Calculated properties

Formula & Symmetry & Case & Method & Remark & Result \\
\hline
Ag7Au2 & P-62m, hexagonal & (10-10) surface, 6.9 Å film & HSE & doubtful: it includes the strain energy of another functional's geometry & surface formation energy 0.78 J/m² \\
As4BeGe2Zn & I-42m, tetragonal & (100) surface, 13.8 Å film & GGA-PBEsol & - & surface formation energy 0.98 J/m² \\
CoIr & R3m, rhombohedral & - & optB88-vdW & not the ground state & N(E) within ~0.4 eV of EF 1.328 states/eV per atom; spin polarisation in the vicinity of the Fermi level -18.80 %; highest spin moment of any atom 1.637 Bohr magnetons \\
Cr2Mo3N4Nb2W & I4mm, tetragonal & - & SCAN+rVV10 & doubtful & N(E) within ~0.4 eV of EF 0.336 states/eV per atom; spin polarisation in the vicinity of the Fermi level 5.39 %; highest spin moment of any atom 2.167 Bohr magnetons \\
Ag3BaSn & I4mm, tetragonal & Cd_{Ag} center (5-fold site), 1 in 15 & r²SCAN+D3(BJ) & - & energy of substitution -0.33 eV \\
chalcopyrite Ga0.5Al0.5As & - & - & HSE & - & atomic volume 22.9 A^3/atom \\
Co2MoNbTa2 & Fmm2, orthorhombic & - & optPBE-vdW & - & N(E) within ~0.4 eV of EF 0.971 states/eV per atom \\
GeSb2Se4 & R3m, rhombohedral & - & LAK & - & direction-averaged hole mass mh (harmonic mean) 0.748 m₀ \\
ordered NbW0.5Mo0.5 & F-43m, cubic & - & rMS-RPBEl & - & N(E) within ~0.4 eV of EF 0.663 states/eV per atom \\
VAl5 & - & (10-10) film, about 13 Å thick ({11-20} on the underlying hexagonal axes) & GGA-PBEsol & - & E_vac − EF 3.95 eV \\
AgGeSe4Sn & C2, monoclinic & - & GGA-PBEsol & - & unit cell dimension a 8.548 angstrom; unit-cell edge length b 10.77 angstrom; c-axis length 6.055 angstrom; ρ 5.155 g/cc; ⟨dNN⟩ 2.462 angstrom; average distance from Ge to its 4 nearest neighbors 2.381 angstrom \\
AsIn4P2Sb & Cm, monoclinic & S_{As} center (site 2 of 2), 1 in 4 & r²SCAN+D3(BJ) & - & calculated occupied-unoccupied gap 0.000 eV \\
Al3As2GaSb2 & P3m1, trigonal & - & PET-OMAD-S (machine-learned potential) & without LO-TO splitting & ω_max(Γ) 348 cm^-1 \\
MgPdPt6 & Fm-3m, cubic & - & r²SCAN & - & unit cell dimension a 7.855 angstrom \\
CoNbTi2 & P4/mmm, tetragonal & - & r²SCAN & - & E_f -0.13 eV/atom \\
BCa2Rh6 & Fm-3m, cubic & (111) surface, 18.7 Å film & r²SCAN & - & surface formation energy 1.61 J/m² \\